Calculated properties

cubic trisilicon tetranitride, C substituting for N (C_N), 3.12% C by r2SCAN -> lattice parameter a 7.746 Å, average distance from the dopant site to its 4 nearest neighbors 1.890 Å, relative variation of the volume per atom 0.626 %
Sc₄AlInN₆ (space group #12) by PBE -> mass density 4.984 g/cm³, avg. NN distance r_NN 2.194 Å, lattice parameter a 16.31 Å, lattice parameter b 3.185 Å, lattice constant c 5.521 Å, interaxial angle β in the conventional cell 109.5 °
Hf₂ZrNi₃Al₃ (space group #38) by PBEsol -> average bond length from Hf to its 11 closest atoms 2.832 Å
MoTe2 (space group Pa-3), (001) surface, 6.8 Å film by PBE (remark: doubtful: the cells may differ in a second way, such as a distortion that only some of them made, so their differences needn't come from the stated change) -> surface formation energy -0.25 J/m²
GeSe, Sb substituting for Ge in a sheet, 1 in 16 by PBEsol -> lattice parameter a 3.949 Å, lattice parameter b 4.111 Å, out-of-plane distance between the outermost atoms 2.737 Å, average distance from the dopant site to its 3 nearest neighbors 2.812 Å, change in the in-plane area per atom 0.949 %
MoPt2, (001) film, about 12 Å thick, with Pd for the outermost Pt by optB88-vdW -> density of states N(E) averaged over approximately E_F ± 0.2 eV 0.926 states/eV per atom
Al₄P₃As (space group #121), neutral P on the As site (P_As), under -0.5% of biaxial strain in the (001) plane, 40-atom cell by HSE06@PBE -> theoretical widest DOS gap near the Fermi level E_F 2.165 eV, theoretical ε(lowest unoccupied) − ε(highest occupied) 2.165 eV
NbMoTaVS₈ (space group #47) by SevenNet-l3i5 (machine-learned potential) -> Γ-point frequency of the computational cell's topmost phonon branch 417.0 cm^-1